According to r2SCAN+U, FeAlF₅ (Immm, No. 71) has a hole mass (along b) of 20 m_e.
At the r2SCAN meta-GGA level, Hf₂Co (Pnma, No. 62) shows an interband ε2 (3 eV) of 20 and an interband ε2 (5 eV) of 10.
At the r2SCAN shifted to the HSE06 gap level, YCu3(OH)6Cl3 (P-3m1) shows a refractive index at long wavelengths of 1.78, an electronic permittivity of 3.17, a refractive index at 589 nm of 1.81, a birefringence at long wavelengths of 0.023, a birefringence at 589 nm of 0.037 and a Abbe number of 32.
At the r2SCAN + spin-orbit coupling level, C₁₄H₂₁BrO₃ (P2₁, No. 4) shows a valence spin splitting of 0.00 meV and a conduction spin splitting of 0.00 meV.
According to r2SCAN meta-GGA, Sc₄MgCu₂Ag (R-3m, No. 166) has a quadrupole coupling size (Cu) of 3.86 MHz, a highest NQR line (Cu) of 1.93 MHz, a field gradient Vzz (Ag) of 2.20 ×10²¹ V/m² and a field gradient's asymmetry (Ag) of 0.00.
At the HSE06 hybrid DFT level, BaSrNb₄O₁₂ (P4/mmm, No. 123) shows a calculated band gap with spin-orbit coupling of 2.72 eV. As measured, Ba0.5Sr0.5Nb2O6 (alloy, P4bm) has a band gap of 3.4 eV (indirect, with tail to 2.6 eV, photoelectrolysis quantum efficiency).
At the r2SCAN meta-GGA level, Zr₅NiAs₃ (P6₃/mcm, No. 193) shows a quadrupole coupling size (As) of 16.9 MHz and a highest NQR line (As) of 8.47 MHz.
According to r2SCAN+U, BiZnCrO5 (P21/c) has a net moment of 0.1 μB per atom.
According to r2SCAN meta-GGA, Y2Ir6B (Fm-3m) has an interband ε2 (3 eV) of 23 and an interband ε2 (5 eV) of 13.
At the r2SCAN meta-GGA level, NiRhCuSn (F-43m, No. 216) shows a mean Bader charge (Ni) of -0.11 e, a mean Bader charge (Rh) of -0.66 e, a mean Bader charge (Cu) of 0.13 e and a mean Bader charge (Sn) of 0.64 e.
According to r2SCAN meta-GGA, SrPaNb₂O₈ (I-4, No. 82) has an electron mass (in the ab plane) of 11 m_e and an electron mass (along c) of 15 m_e.
According to r2SCAN meta-GGA, Sc₂Pd₈Si (Immm, No. 71) has a colour CIELAB (L*) of 77, a colour CIELAB (a*) of 1, a colour CIELAB (b*) of -1 and a colour CIELAB (C*) of 2.
At the r2SCAN+rVV10 level, CdNpI₆ (P-31m, No. 162) shows a field gradient Vzz (Cd) of -1.44 ×10²¹ V/m², a field gradient's asymmetry (Cd) of 0.02, a field gradient Vzz (I) of -23.6 ×10²¹ V/m², a field gradient's asymmetry (I) of 0.75, a quadrupole coupling size (I) of 393 MHz and a highest NQR line (I) of 108 MHz.
According to r2SCAN meta-GGA, Hf₄Zr₅ (I4/mmm, No. 139) has a volume of 23 Å³ per atom.
According to r2SCAN+rVV10, La₃RhBi (Cmcm, No. 63) has a nearest neighbours (La–Rh) of 2.81 Å and a nearest neighbours (La–Bi) of 3.43 Å.
At the r2SCAN+rVV10 level, LiSbOS (Pca2₁, No. 29) shows a hole mass (along a) of 0.65 m_e, a hole mass (along c) of 0.81 m_e and a hole mass (along b) of 1.3 m_e.
According to r2SCAN meta-GGA, MgTi₄N₂S (P-6m2, No. 187) (remark: metallic, and in good metals electrons carry most of the heat) has a bulk over shear modulus of 1.45, a longitudinal sound speed of 7.80 km/s, a transverse sound speed of 4.68 km/s, a mean sound speed of 5.18 km/s, a Debye temperature of 649 K and a minimum lattice thermal conductivity of 1.7 W/(m K).
According to r2SCAN+rVV10, SrAuVTe3 (P21/m) has an electrons per atom (filled shells, Te 5p) of 4.8 and a band centre from the Fermi level (filled shells, Te 5p) of -2.71 eV.
At the r2SCAN meta-GGA level, YPtGe (Pnma) shows a mean Bader basin volume (Y) of 14.7 Å³, a mean Bader basin volume (Pt) of 25.3 Å³ and a mean Bader basin volume (Ge) of 18.1 Å³.
According to r2SCAN meta-GGA, Mo3Cr (Cmmm) has a volume of 15 Å³ per atom.
At the r2SCAN shifted to the HSE06 gap level, K₃Ag₂ZnF₉ (C2/m, No. 12) shows a calculated onset above band gap of 0.03 eV, an onset of direct absorption at 10 per μm of 0.45 eV and an efficiency of an ideal solar cell 0.5 μm thick by direct absorption of 1.0 %.
According to r2SCAN+U, Sr₃Mn₂GaO₉ (P-3m1, No. 164) has a mean Bader charge (Sr) of 1.63 e, a mean Bader charge (Mn) of 2.02 e, a mean Bader charge (Ga) of 2.05 e and a mean Bader charge (O) of -1.22 e.
According to r2SCAN meta-GGA, LaPuO₅ (C2/c, No. 15) has a volume of 17 Å³ per atom.
According to r2SCAN+U, Ba₄CoOs₂O₁₂ (R-3m, No. 166) has a resistivity times mean free path along worst axis of 140 ×10⁻¹⁶ Ω m² and a spin polarisation of current of -100 %.
At the r2SCAN meta-GGA level, Y₃Rh₄Sn₄ (Immm, No. 71) shows a states at the Fermi level per eV per atom of its element (Y 4d) of 0.58, a states at the Fermi level per eV per atom of its element (Rh 4d) of 0.48, a states at the Fermi level per eV per atom of its element (Sn 5s) of 0.025 and a states at the Fermi level per eV per atom of its element (Sn 5p) of 0.39.
At the r2SCAN+rVV10 level, C₁₆H₁₀O₅ (Pc, No. 7) shows an energy above hull of 245 meV/atom, a cohesive energy of 5.46 eV/atom and a density of 1.57 g/cm³.
At the r2SCAN meta-GGA level, MgNi₂Sn (P6₃/mmc, No. 194) shows a unscreened plasma energy of free electrons of 5.86 eV, a least unscreened plasma energy over polarisations of 4.55 eV, a lowest plasmon of 14.77 eV, a plasmonic quality −ε1/ε2 at 633 nm of 0.21, a sunlight absorbed by an opaque piece of 40 % and a daylight through a 10 nm film of 33 %.
At the r2SCAN meta-GGA level, YFe₂GeSi (I4mm, No. 107) shows an interband ε2 (3 eV) of 11 and an interband ε2 (5 eV) of 8.3.
At the r2SCAN meta-GGA level, Hf2Pd2GaBi (I-42d) shows an energy of formation of -0.6 eV per atom.
At the r2SCAN meta-GGA level, ScRu₂Ge (P4/mmm, No. 123) shows a states at the Fermi level per eV per atom of its element (Sc 3d) of 0.22, a states at the Fermi level per eV per atom of its element (Ru 4d) of 0.60, a states at the Fermi level per eV per atom of its element (Ge 4s) of 0.024 and a states at the Fermi level per eV per atom of its element (Ge 4p) of 0.16.
According to r2SCAN meta-GGA, HfNi4Cu (F-43m) has an interband ε2 (0.5 eV) of 54, an interband ε2 (0.75 eV) of 90, an interband ε2 (1 eV) of 50, an interband ε2 (1.25 eV) of 44, an interband ε2 (1.5 eV) of 40 and an interband ε2 (2 eV) of 23.
At the r2SCAN meta-GGA level, Ca₃YIn₁₂ (P4/mmm, No. 123) shows a plasma frequency of 6.08 eV, a rms Fermi velocity of 9.05 ×10⁵ m/s, a resistivity times mean free path of 12.9 ×10⁻¹⁶ Ω m², a lowest plasma frequency of 5.83 eV, a highest plasma frequency of 6.20 eV and a resistivity times mean free path along best axis of 12.3 ×10⁻¹⁶ Ω m².